Calculated properties

According to RPBE ΔSCF on r²SCAN+rVV10 geometries, a surface Ru atom (bonded to 9 Ru, and to Cl of the adsorbate; level with the adsorbate-free surface's top heavy atom; one of 7 alike) beside reacted WCl6 (split into Cl4W (on Ru) and 2 × Cl (on Ru)) on clean Ru(0001) surface (coverage 0.99 per nm²) (remark: its lab check passed, but had no case like this; other products may be lower) has a Ru 3d5/2 core-level binding energy relative to EF (calibrated against one experimental peak) of 279.73 eV and a XPS chemical shift of Ru 3d5/2 from the substrate component of -0.26 eV.